Calculations on Sc3Zr5N8 (R-3m) with r²SCAN yield a spread of the SC gap Δ(k) over the FS (r2SCAN, incl. any SOC correction) of 42 %, a clean-limit λ_L (r2SCAN, SOC-corrected where applicable) of 38 nm, a ξ_0 (clean limit, r2SCAN + any SOC correction) of 116 nm, a r2SCAN λ⟨ω²⟩ with spin-orbit correction where applied of 1147 meV² and a logarithmically averaged phonon energy ħω_log of 35.8 meV.

With r²SCAN, we obtain for Nb3Mo3Al2 (R32) a spread of the SC gap Δ(k) over the FS (r2SCAN, incl. any SOC correction) of 52 %, a clean-limit λ_L (r2SCAN, SOC-corrected where applicable) of 91 nm, a ξ_0 (clean limit, r2SCAN + any SOC correction) of 15 nm, a r2SCAN λ⟨ω²⟩ with spin-orbit correction where applied of 387 meV², a r2SCAN logarithmically averaged phonon energy ħω_log, with the spin-orbit coupling correction if any of 18.4 meV and a pair-breaking current density in the absence of defects of 83.82 MA/cm².

With r²SCAN, we obtain for orthorhombic ZnY4S2 (Cmcm) a spread of the SC gap Δ(k) over the FS (r2SCAN, incl. any SOC correction) of 37 %, a clean-limit λ_L (r2SCAN, SOC-corrected where applicable) of 98 nm, a ξ_0 (clean limit, r2SCAN + any SOC correction) of 183 nm, a r2SCAN λ⟨ω²⟩ with spin-orbit correction where applied of 155 meV² and a logarithmically averaged phonon energy ħω_log of 13.0 meV.

With r²SCAN, we obtain for orthorhombic SrSi6 (Cmcm) a spread of the SC gap Δ(k) over the FS (r2SCAN, incl. any SOC correction) of 80 %, a clean-limit λ_L (r2SCAN, SOC-corrected where applicable) of 51 nm, a ξ_0 (clean limit, r2SCAN + any SOC correction) of 742 nm, a r2SCAN λ⟨ω²⟩ with spin-orbit correction where applied of 369 meV² and a r2SCAN logarithmically averaged phonon energy ħω_log, with the spin-orbit coupling correction if any of 19.2 meV.

Calculations on hexagonal Zr3AlN2 (P63/mmc) with r²SCAN yield a spread of the SC gap Δ(k) over the FS (r2SCAN, incl. any SOC correction) of 33 %, a clean-limit λ_L (r2SCAN, SOC-corrected where applicable) of 88 nm, a ξ_0 (clean limit, r2SCAN + any SOC correction) of 217 nm, a r2SCAN λ⟨ω²⟩ with spin-orbit correction where applied of 604 meV² and a r2SCAN logarithmically averaged phonon energy ħω_log, with the spin-orbit coupling correction if any of 27.8 meV.

With r²SCAN, we obtain for rhombohedral Sc5SeS4 (R-3m) a spread of the SC gap Δ(k) over the FS (r2SCAN, incl. any SOC correction) of 46 %, a clean-limit λ_L (r2SCAN, SOC-corrected where applicable) of 54 nm, a ξ_0 (clean limit, r2SCAN + any SOC correction) of 49 nm, a product λ⟨ω²⟩ of EPC constant and mean square phonon frequency of 317 meV² and a r2SCAN logarithmically averaged phonon energy ħω_log, with the spin-orbit coupling correction if any of 16.5 meV.

Calculations on monoclinic La5N4H (C2/m) with r²SCAN yield a spread of the SC gap Δ(k) over the FS (r2SCAN, incl. any SOC correction) of 102 %, a clean-limit λ_L (r2SCAN, SOC-corrected where applicable) of 78 nm, a ξ_0 (clean limit, r2SCAN + any SOC correction) of 403 nm, a r2SCAN λ⟨ω²⟩ with spin-orbit correction where applied of 413 meV² and a logarithmically averaged phonon energy ħω_log of 22.4 meV.

With r²SCAN, we obtain for cubic MoSi (P213) a spread of the SC gap Δ(k) over the FS (r2SCAN, incl. any SOC correction) of 14 %, a clean-limit λ_L (r2SCAN, SOC-corrected where applicable) of 73 nm, a ξ_0 (clean limit, r2SCAN + any SOC correction) of 19 nm, a r2SCAN λ⟨ω²⟩ with spin-orbit correction where applied of 418 meV² and a r2SCAN logarithmically averaged phonon energy ħω_log, with the spin-orbit coupling correction if any of 15.6 meV.

With r²SCAN, we obtain for rhombohedral YB (R-3m) a spread of the SC gap Δ(k) over the FS (r2SCAN, incl. any SOC correction) of 86 %, a clean-limit λ_L (r2SCAN, SOC-corrected where applicable) of 61 nm, a ξ_0 (clean limit, r2SCAN + any SOC correction) of 69 nm, a r2SCAN λ⟨ω²⟩ with spin-orbit correction where applied of 554 meV² and a logarithmically averaged phonon energy ħω_log of 19.9 meV.

Calculations on tetragonal Y5S4Br (I4/m) with r²SCAN yield a spread of the SC gap Δ(k) over the FS (r2SCAN, incl. any SOC correction) of 58 %, a clean-limit λ_L (r2SCAN, SOC-corrected where applicable) of 67 nm, a ξ_0 (clean limit, r2SCAN + any SOC correction) of 55 nm, a r2SCAN λ⟨ω²⟩ with spin-orbit correction where applied of 230 meV² and a r2SCAN logarithmically averaged phonon energy ħω_log, with the spin-orbit coupling correction if any of 12.5 meV.

With r²SCAN, we obtain for orthorhombic Ti3ZrN4 (Cmmm) a spread of the SC gap Δ(k) over the FS (r2SCAN, incl. any SOC correction) of 35 %, a clean-limit λ_L (r2SCAN, SOC-corrected where applicable) of 37 nm, a ξ_0 (clean limit, r2SCAN + any SOC correction) of 39 nm, a r2SCAN λ⟨ω²⟩ with spin-orbit correction where applied of 1196 meV², a r2SCAN logarithmically averaged phonon energy ħω_log, with the spin-orbit coupling correction if any of 29.8 meV and a pair-breaking current density in the absence of defects of 190 MA/cm².

Calculations on orthorhombic Ti2BN (Cmcm) with r²SCAN yield a spread of the SC gap Δ(k) over the FS (r2SCAN, incl. any SOC correction) of 251 %, a clean-limit λ_L (r2SCAN, SOC-corrected where applicable) of 61 nm, a ξ_0 (clean limit, r2SCAN + any SOC correction) of 1173 nm, a r2SCAN λ⟨ω²⟩ with spin-orbit correction where applied of 760 meV², a r2SCAN logarithmically averaged phonon energy ħω_log, with the spin-orbit coupling correction if any of 34.9 meV and a pair-breaking current density in the absence of defects of 2.29 MA/cm².

With r²SCAN, we obtain for tetragonal TiSc2N3 (I4/mmm) a spread of the SC gap Δ(k) over the FS (r2SCAN, incl. any SOC correction) of 319 %, a clean-limit λ_L (r2SCAN, SOC-corrected where applicable) of 47 nm, a ξ_0 (clean limit, r2SCAN + any SOC correction) of 506 nm, a r2SCAN λ⟨ω²⟩ with spin-orbit correction where applied of 841 meV², a r2SCAN logarithmically averaged phonon energy ħω_log, with the spin-orbit coupling correction if any of 34.7 meV and a pair-breaking current density in the absence of defects of 8.8 MA/cm².

Calculations on TcSi (P213) with r²SCAN yield a spread of the SC gap Δ(k) over the FS (r2SCAN, incl. any SOC correction) of 26 %, a clean-limit λ_L (r2SCAN, SOC-corrected where applicable) of 77 nm, a ξ_0 (clean limit, r2SCAN + any SOC correction) of 86 nm, a r2SCAN λ⟨ω²⟩ with spin-orbit correction where applied of 365 meV² and a r2SCAN logarithmically averaged phonon energy ħω_log, with the spin-orbit coupling correction if any of 21.4 meV.

Calculations on cubic niobium monoxide (NbO) (Pm-3m) with r²SCAN yield a spread of the SC gap Δ(k) over the FS (r2SCAN, incl. any SOC correction) of 103 %, a clean-limit λ_L (r2SCAN, SOC-corrected where applicable) of 45 nm, a ξ_0 (clean limit, r2SCAN + any SOC correction) of 242 nm, a r2SCAN λ⟨ω²⟩ with spin-orbit correction where applied of 476 meV² and a logarithmically averaged phonon energy ħω_log of 24.8 meV.

Calculations on tetragonal Zr4ScN5 (I4/m) with r²SCAN yield a spread of the SC gap Δ(k) over the FS (r2SCAN, incl. any SOC correction) of 50 %, a clean-limit λ_L (r2SCAN, SOC-corrected where applicable) of 35 nm, a ξ_0 (clean limit, r2SCAN + any SOC correction) of 98 nm, a r2SCAN λ⟨ω²⟩ with spin-orbit correction where applied of 1137 meV² and a r2SCAN logarithmically averaged phonon energy ħω_log, with the spin-orbit coupling correction if any of 33.6 meV.

With r²SCAN, we obtain for tetragonal Mo5B3 (I4/mcm) a spread of the SC gap Δ(k) over the FS (r2SCAN, incl. any SOC correction) of 19 %, a clean-limit λ_L (r2SCAN, SOC-corrected where applicable) of 45 nm, a ξ_0 (clean limit, r2SCAN + any SOC correction) of 65 nm, a r2SCAN λ⟨ω²⟩ with spin-orbit correction where applied of 717 meV², a r2SCAN logarithmically averaged phonon energy ħω_log, with the spin-orbit coupling correction if any of 26.8 meV and a pair-breaking current density in the absence of defects of 76 MA/cm².

With r²SCAN, we obtain for orthorhombic Zn2La (Imma) a spread of the SC gap Δ(k) over the FS (r2SCAN, incl. any SOC correction) of 30 %, a clean-limit λ_L (r2SCAN, SOC-corrected where applicable) of 75 nm, a ξ_0 (clean limit, r2SCAN + any SOC correction) of 37 nm, a r2SCAN λ⟨ω²⟩ with spin-orbit correction where applied of 119 meV² and a logarithmically averaged phonon energy ħω_log of 9.1 meV.

Calculations on hexagonal InY3N2 (P63/mmc) with r²SCAN yield a spread of the SC gap Δ(k) over the FS (r2SCAN, incl. any SOC correction) of 239 %, a clean-limit London penetration depth of 63 nm, a ξ_0 (clean limit, r2SCAN + any SOC correction) of 458 nm, a r2SCAN λ⟨ω²⟩ with spin-orbit correction where applied of 253 meV² and a r2SCAN logarithmically averaged phonon energy ħω_log, with the spin-orbit coupling correction if any of 10.8 meV.

Calculations on monoclinic Tc2Y2C3 (C2/m) with r²SCAN yield a spread of the SC gap Δ(k) over the FS (r2SCAN, incl. any SOC correction) of 64 %, a clean-limit λ_L (r2SCAN, SOC-corrected where applicable) of 80 nm, a ξ_0 (clean limit, r2SCAN + any SOC correction) of 294 nm, a r2SCAN λ⟨ω²⟩ with spin-orbit correction where applied of 729 meV² and a r2SCAN logarithmically averaged phonon energy ħω_log, with the spin-orbit coupling correction if any of 24.6 meV.

With r²SCAN, we obtain for Sr2Ni3Si2 (Pmma) a spread of the SC gap Δ(k) over the FS (r2SCAN, incl. any SOC correction) of 82 %, a clean-limit λ_L (r2SCAN, SOC-corrected where applicable) of 87 nm, a ξ_0 (clean limit, r2SCAN + any SOC correction) of 227 nm, a product λ⟨ω²⟩ of EPC constant and mean square phonon frequency of 190 meV² and a r2SCAN logarithmically averaged phonon energy ħω_log, with the spin-orbit coupling correction if any of 15.3 meV.

With r²SCAN, we obtain for monoclinic Zr2Y2N3 (C2/m) a spread of the SC gap Δ(k) over the FS (r2SCAN, incl. any SOC correction) of 177 %, a clean-limit λ_L (r2SCAN, SOC-corrected where applicable) of 85 nm, a ξ_0 (clean limit, r2SCAN + any SOC correction) of 897 nm, a r2SCAN λ⟨ω²⟩ with spin-orbit correction where applied of 503 meV² and a r2SCAN logarithmically averaged phonon energy ħω_log, with the spin-orbit coupling correction if any of 29.1 meV.

Calculations on Ti3GeN2 (P63/mmc) with r²SCAN yield a spread of the SC gap Δ(k) over the FS (r2SCAN, incl. any SOC correction) of 54 %, a clean-limit λ_L (r2SCAN, SOC-corrected where applicable) of 67 nm, a ξ_0 (clean limit, r2SCAN + any SOC correction) of 108 nm, a r2SCAN λ⟨ω²⟩ with spin-orbit correction where applied of 857 meV² and a logarithmically averaged phonon energy ħω_log of 31.3 meV.

Calculations on Nb8Ru (I4/mmm) with r²SCAN yield a spread of the SC gap Δ(k) over the FS (r2SCAN, incl. any SOC correction) of 42 %, a clean-limit λ_L (r2SCAN, SOC-corrected where applicable) of 41 nm, a ξ_0 (clean limit, r2SCAN + any SOC correction) of 83 nm, a r2SCAN λ⟨ω²⟩ with spin-orbit correction where applied of 266 meV², a r2SCAN logarithmically averaged phonon energy ħω_log, with the spin-orbit coupling correction if any of 16.5 meV and a thermodynamic critical field H_c at 0 K of 73 mT.